DFT results

Within MACE-MPA-0 (machine-learned potential), PdFe4Hf (No. 216) (+2.25% [110]/[001] shear strain) is found to have a lowest optical phonon at the zone centre (negative if imaginary) of 117.9 cm⁻¹.
InScK2Cl6 (No. 148) was studied in r2SCAN+rVV10, where its formation energy equals -2.1 eV per atom.
Within HSE06 hybrid DFT, ordered FeSi0.5Ge0.5 (No. 123) is found to have a volume of 11 Å³ per atom.
Within r2SCAN+D3(BJ)-ATM, Li5PS (P4/mmm) (-0.8% uniaxial strain along [001]) is found to have an energy relative to the unstrained cell of 0.178 meV/atom and a uniaxial stress, positive in tension of -0.522 GPa.